Ti6NO (P-31c), neutral oxygen vacancy defect, 64-atom host supercell
functional: PBEsol
electronic density of states near the Fermi level (within about 0.4 eV): 0.764 states/eV per atom

Ca5Pb3 (P63/mcm), lead-site indium, substitution level 1/12
functional: PBEsol
electronic density of states near the Fermi level (within about 0.4 eV): 0.674 states/eV per atom

Sc12Ir2Te3Se (P-6)
functional: PET-OMAD-S (machine-learned potential)
GH: 36.46 GPa
Young's modulus (Voigt–Reuss–Hill average): 94.47 GPa
maximum phonon frequency at Γ (simulation cell): 268.8 1/cm
enthalpy of mixing ΔH_mix from the P-62m end members Sc6IrTe2 and Sc6IrSe2: 3.038 meV per atom
νH: 0.295
polycrystalline P-wave velocity: 4.529 km/s

BaPtAuBi2, thin (100)-oriented layer, ~10 Å thick, indexed on the ordered crystal's axes
functional: r2SCAN
vacuum work function: 3.63 eV

La4Pt (I4/m)
functional: PBEsol
electronic density of states near the Fermi level (within about 0.4 eV): 1.270 states/eV per atom

Ti3Ni13 (P-6m2), titanium-site vanadium (site 1 of 2), dopant: V, 16.7%
functional: WC
electronic density of states near the Fermi level (within about 0.4 eV): 1.096 states/eV per atom
spin polarisation near the Fermi level: -14.41 %
net magnetic moment of the simulation cell (spin only): 2.915 Bohr magnetons
largest atomic spin magnetic moment: 0.438 Bohr magnetons

Bi2Ge3O9 (P63/m), germanium-site gallium, substitution level 1/6
functional: LDA
remark: doubtful
net magnetic moment of the simulation cell (spin only): 0.374 Bohr magnetons
largest atomic spin magnetic moment: 0.033 Bohr magnetons

Ta2NbP (Cmcm), (010) slab, slab thickness = 14.4 Å
functional: HSE06
electronic density of states near the Fermi level (within about 0.2 eV): 0.503 states/eV per atom